Simulation summary

At the r²SCAN level, Ca4Ag3Al [Pmm2] shows an EFG tensor eigenvalue Vzz for Al of 2.08 ×10²¹ V/m², an electric field gradient asymmetry η at the aluminum nucleus of 0.14, a modulus of the aluminum nuclear quadrupole coupling e²Qq/h of 7.36 MHz and a position of the highest-frequency peak in the aluminum NQR spectrum of 2.20 MHz.
At the r2SCAN+U level, RbPuO3Cl [P21/m] shows a ΔHf of -2.5 eV per atom.
According to r²SCAN, the Ba-Ca-Mg compound BaCa2Mg2 [P4/mbm, tetragonal] has a V/N of 37 A^3/atom.
At the r²SCAN level, the yttrium silver tin sulfide YAgSnS3 [C2/m, monoclinic] shows a ΔHf of -1.1 eV per atom.